Calculated properties

r2SCAN run on tetragonal TlTc2Ti3 (P4/mmm) finished: magnetic moment per atom = 0.0 μ_B/atom
r2SCAN run on HfNiAu (I4mm) finished: B_0 = 174 GPa
r²SCAN+rVV10 run on tetragonal Al2BaTe4 (P4/nbm) finished: formation energy from the elements = -1.1 eV per atom
r2SCAN run on rhombohedral BiNaTe2 (R-3m), neutral Va_{Te}, Te-rich finished: ΔE_f = 2.1 eV
r2SCAN run on orthorhombic Sn6CuSr2 (Amm2) finished: specific surface energy of the easiest face in its most favourable termination = 0.63 J/m^2
HSE06 run on tetragonal TiLaTlO4 (P4/nmm) finished: calculated smallest direct band-gap energy E_g,dir = 3.58 eV
r2SCAN run on Pt2Mo-type Ni2Mo (013) (Immm), non-spin-polarized finished: WF = 4.8 eV
MS2 run on triclinic Hf7CrO16 (P1) (remark: the magnetic order is undecided) finished: magnetic moment per atom = 0.1 μ_B/atom
r2SCAN run on monoclinic calcium pyroniobate (010) (P2_1/c) finished: adsorption energy E_ads of H2O on a surface metal or metalloid cation = -1.04 eV, adsorption energy E_ads of NH3 on a surface metal or metalloid cation = -1.00 eV, E_ads(H2O) − E_ads(NH3) on a metal or metalloid ion = -0.04 eV
r2SCAN run on orthorhombic AlNiTa (Amm2) finished: formation energy from the elements = -0.5 eV per atom
r2SCAN run on tetragonal Rh8ThLuB8 (001) (P-4m2) finished: non-dissociative CH4 adsorption energy with the r2SCAN functional = -0.24 eV
HSEsol run on Rb8Na16Sb8Se31S (Cm) finished: formation energy from the elements = -0.9 eV per atom
r2SCAN run on MnCoP2 (Pmc21) finished: formation energy from the elements = -0.5 eV per atom
r2SCAN run on Y2Pt4Ga3 (Cmce), (021) surface finished: WF = 4.4 eV
PBEsol run on hexagonal Ti2SiC (10-10) (P6_3/mmc) finished: WF = 4.2 eV
r2SCAN run on rhombohedral Rh3NiCe2 (10-11) (R-3m) finished: WF = 3.0 eV
r2SCAN run on monoclinic GaZn2Ra3 (C2/c) finished: G-modulus = 12 GPa, elastic modulus = 30 GPa
r²SCAN+rVV10 run on FeSi-type ruthenium monosilicide (P2_13) finished: atomic volume = 13 A^3/atom
r²SCAN+rVV10 run on monoclinic InLi5Se4 (P2_1/m) finished: shallow-donor binding energy in the hydrogenic effective-mass approximation = 27.6 meV, hydrogenic donor radius = 17.4 angstrom, ε_static (point-charge screening) = 14.9
r2SCAN run on B2 OsZr finished: G-modulus = 110 GPa, elastic modulus = 283 GPa
the study of a defect (r²SCAN+rVV10, along one configuration coordinate) run on realgar (arsenic(II) sulfide) (P2_1/c), In_{As} finished: FWHM of the defect emission band at 300 K = 0.31 eV, total Huang-Rhys (HR) factor of the defect centre = 24.7
r²SCAN with the RPA's correction run on rhombohedral ScNaS2 (R-3m), neutral Va_{S} finished: formation energy of a neutral S vacancy including the random phase approximation correction = 4.98 eV
r2SCAN run on Sc2Ni6Ge (C2/m), (11-2) surface, no spin finished: surface energy per unit area = 1.9 J/m^2
the study of adsorption in HSE06 (starting from r²SCAN's structures) run on monoclinic V2Ga4O9 (100) (C2/m) finished: energy of adsorption of H2O from the Heyd–Scuseria–Ernzerhof (HSE06) functional = -0.68 eV, energy of adsorption of NH3 from the Heyd–Scuseria–Ernzerhof (HSE06) functional = -0.98 eV, adsorption energy of H2O relative to that of NH3 at the HSE06 level = 0.29 eV
r2SCAN run on monoclinic Ni6Fe3Mn (P2_1/m) finished: B_0 = 191 GPa
RPBE run on tetragonal Pd4Se (P-42_1c) finished: RPBE-calculated oxygen adsorption energy ΔE_O* = 1.48 eV, RPBE-calculated carbon adsorption energy ΔE_C* = 2.31 eV, RPBE adsorption energy difference E_ads(C) − E_ads(O) = 0.832 eV
r2SCAN run on orthorhombic SnIn2O5 (Cmcm) finished: G-modulus = 54 GPa, elastic modulus = 147 GPa
r2SCAN run on hexagonal Pt4LaB (P6/mmm) finished: formation energy from the elements = -0.9 eV per atom
r²SCAN+rVV10 run on orthorhombic Bi3Hf4Te (001) (Pmmn) finished: WF = 4.4 eV
r²SCAN+rVV10 run on hexagonal NbCs3Cl8 (P6_3mc) finished: ρ = 3.32 g cm⁻³, energy relative to the most stable decomposition products = 46 meV per atom, cohesive energy per atom = 3.61 eV per atom
r²SCAN+U run on orthorhombic W3O8 (Pbam) finished: G-modulus = 91 GPa, elastic modulus = 237 GPa
r2SCAN run on orthorhombic UK2OS3 (Immm) finished: ρ = 3.95 g cm⁻³, energy relative to the most stable decomposition products = 47 meV per atom, cohesive energy per atom = 4.57 eV per atom